First-principles data

* Tl2CuCdScTe4 (C2/m): perturbation theory (r²SCAN) electronic dielectric constant supplied to AMSET 10.8
* Lu2Sc2C3 (I213), temperature: 600, bands: hse06, carriers: holes, doping: 19: perturbation theory (r²SCAN) electronic dielectric constant supplied to AMSET 14.9
* ordered Mg0.5Cd0.5Sb2 (F222), temperature: 600, bands: hse06, carriers: electrons, doping: 19: perturbation theory (r²SCAN) electronic dielectric constant supplied to AMSET 15.6
* ordered Hg0.5Zn0.5Te (P-4m2): perturbation theory (r²SCAN) electronic dielectric constant supplied to AMSET 10.6
* RaCu2SnTe4 (P3121), temperature: 600, bands: hse06, carriers: electrons, doping: 19: perturbation theory (r²SCAN) electronic dielectric constant supplied to AMSET 11.2
* CdGa4Sb4Se (R3m): perturbation theory (r²SCAN) electronic dielectric constant supplied to AMSET 13.2
* Li2Cu7NbV2Te12 (Cmm2), temperature: 600, bands: hse06, carriers: holes, doping: 19: perturbation theory (r²SCAN) electronic dielectric constant supplied to AMSET 9.1
* InGaTe3Se2 (Cm), temperature: 300, bands: hse06, carriers: electrons, doping: 19: perturbation theory (r²SCAN) electronic dielectric constant supplied to AMSET 11.7
* Te4S (C2): perturbation theory (r²SCAN) electronic dielectric constant supplied to AMSET 19.6
* cinnabar (mercury sulfide), temperature: 600, bands: hse06, carriers: electrons, doping: 19: perturbation theory (r²SCAN) electronic dielectric constant supplied to AMSET 6.8
* orthorhombic distrontium germanide (Pnma): perturbation theory (r²SCAN) electronic dielectric constant supplied to AMSET 12.8
* Cu4WO5 (I-4), temperature: 600, bands: hse06, carriers: holes, doping: 19: perturbation theory (r²SCAN+U) electronic dielectric constant supplied to AMSET 5.7